Simulation summary

compound, system, theory, remark, ⁶⁷Zn quadrupole coupling constant (C_Q) [MHz]
InGaZnO4 in the amorphous state, "Zn atom (bonded to 4 O at 1.89 to 2.07 Å), defect-free, quenched sample 4", r2SCAN with semicore states, such values missed their lab check; a learned potential made the glass, -21.1